Within r²SCAN, MgLa2O4 [Cmce, orthorhombic] is found to have a volume of 13.7 Å³/atom.